{"compound": "Mg₃RhCu₂", "system": "film, in (110) orientation,, roughly 9 angstroms thick", "method": "HSE06", "calculated energy gap [eV]": 0.0}
{"compound": "La3YPt8", "space_group": "Cm", "system": "Hf substituting for La (next to 4 La and 12 Pt), 1 in 9", "method": "PBEsol", "remark": "doubtful: the average over energy may be far from the value at the Fermi level itself, and can even change the other way", "density of electronic states g(E) within roughly 0.4 eV on either side of the Fermi level [states/eV per atom]": 0.517}
{"compound": "Ca4In2O", "space_group": "I41/amd", "system": "Sr substituting for Ca (13-fold site), 1 in 16", "method": "r2SCAN+rVV10", "density of electronic states g(E) within roughly 0.4 eV on either side of the Fermi level [states/eV per atom]": 0.297}
{"compound": "LiCu₃MnSe₄", "space_group": "P-43m", "system": "V_Mn×, cell size N_atoms = 36", "method": "PBEsol", "density of electronic states g(E) within roughly 0.4 eV on either side of the Fermi level [states/eV per atom]": 0.587, "spin polarization ratio near the Fermi energy [%]": 37.70, "net magnetic moment of the simulation cell (spin only) [Bohr magnetons]": 7.981, "maximum local spin moment [Bohr magnetons]": 2.891}
{"compound": "BiAsSe₃", "space_group": "R3m", "method": "r2SCAN+rVV10", "harmonic average of the effective mass of holes over crystal directions [m_e]": 0.715}
{"compound": "TiGa₆", "space_group": "P6₃/mmc", "system": "Ti_Ga× (site 1 of 2), 28-atom supercell, Ga-rich conditions", "method": "HSE06", "remark": "doubtful: it includes the strain energy of another functional's geometry", "energy of formation [eV]": 1.4}
{"compound": "ZrMn₆AlSn₅", "space_group": "P-6m2", "system": "Pb_Sn (site 3 of 4), 1 of 15 replaced", "method": "r2SCAN", "density of electronic states g(E) within roughly 0.4 eV on either side of the Fermi level [states/eV per atom]": 0.517, "spin polarization ratio near the Fermi energy [%]": -18.22, "net magnetic moment of the simulation cell (spin only) [Bohr magnetons]": 41.51, "maximum local spin moment [Bohr magnetons]": 2.686}
{"compound": "Ba₂Rh₂Zn(11-20) surface", "space_group": "R-3m", "system": "film thickness 8.9 Å", "method": "PBEsol", "specific surface energy [J/m2]": 0.7}
{"compound": "Zr6GaAl", "space_group": "P-6m2", "method": "PBEsol", "density of electronic states g(E) within roughly 0.4 eV on either side of the Fermi level [states/eV per atom]": 0.863}
{"compound": "MgSc₆Ir₅", "space_group": "Immm", "method": "HSE06", "density of electronic states g(E) within roughly 0.4 eV on either side of the Fermi level [states/eV per atom]": 0.280}
{"compound": "MgPb₂S₂Se(11-20) surface", "space_group": "P3m1", "system": "film thickness 10.1 Å", "method": "EV93", "E_vac − E_VBM [eV]": 4.2}
{"compound": "U₂FeS₅", "space_group": "C2/c", "system": "As_S (3-fold site), 1 of 20 replaced", "method": "BEEF-vdW", "remark": "doubtful: it includes the strain energy of another functional's geometry", "substitution energy [eV]": 1.8}
{"compound": "MoIr₂Co(100) surface", "space_group": "I4/mmm", "system": "film thickness 3.8 Å", "method": "vdW-DF-cx", "remark": "doubtful", "spin polarization ratio near the Fermi energy [%]": -4.95}
{"compound": "HfTi₅In₆", "space_group": "Immm", "system": "V_In× (next to 2 Hf, 4 In and 6 Ti), supercell size: 36 atoms, reference: pure elements", "method": "r2SCAN", "energy of formation [eV]": 2.4}
{"compound": "MgAu₂Bi", "space_group": "P4/mmm", "system": "V_Bi×, supercell size: 32 atoms, reference: pure elements", "method": "r2SCAN+SOC", "remark": "doubtful: it includes the strain energy of another functional's geometry", "energy of formation [eV]": 0.0}
{"compound": "Cd₂ZnSe₃(10-10) surface", "space_group": "P31m", "system": "film thickness 18.8 Å", "method": "r2SCAN", "E_vac − E_VBM [eV]": 6.0}